Simulation summary

| Formula | System | Functional | Remark | Result |
|---|---|---|---|---|
| atomic H adsorbed on AlN(10-10), with one OH on each top Al and one H on each top N | adsorbate density 1.08 nm^-2 | RPBE-D3//r2SCAN+rVV10 | not checked against measurements; the surface is metastable, as it has a lower form | E_ad (negative values indicate attraction to the surface) -0.08 eV; E_ad referenced to 0.5 H2 2.21 eV |
| one added water molecule (whole or as two hydroxyls) in amorphous In-Ga-Zn oxide (In:Ga:Zn = 1:3:2) | at a site beside a void where it rests at charge 0 as two hydroxyls, with O bonded to Ga at 1.94 Å, In at 2.32 Å, and O bonded to Ga at 1.89 Å, In at 2.17 Å, Fermi level at the conduction band minimum, against water vapour | HISS | a learned potential made the glass; not checked against measurements, and a related check on crystals missed; without dispersion; one site in one model | defect formation energy, q = 0 -0.61 eV |